{"formula": "the reaction cyclo[CH2CH2CH2CH2CH]* → cyclo[CH2CH2CH2CHCH]* + H* on Ru(10-11)", "xc": "r2SCAN+rVV10//rev-vdW-DF2", "remark": "the same calculation in rev-vdW-DF2 missed its lab check", "activation energy (Ea) relative to the adsorbed reactant state [eV]": 0.13}
{"formula": "CN* → C* + N* on Mo(110)", "xc": "RPBE//rev-vdW-DF2", "activation energy (Ea) relative to the adsorbed reactant state [eV]": 1.41}